Ta₈Ga₂AlGeC₄ (space group Imm2, No. 44)
functional: SOGGA
remark: doubtful: it includes the strain energy of another functional's geometry
mixing energy relative to Ta₄GaAlC₂ and Ta₄GaGeC₂ in the P-6m2 structure: 8.020 meV per atom